Compound  Case  Theory  Remark  Energy of mixing from In5GaSe6 and In5GaTe6 as such sheets [meV/atom]
In₅GaTe₅Se  freestanding sheet  SCAN  doubtful: it includes the strain energy of another functional's geometry  14.89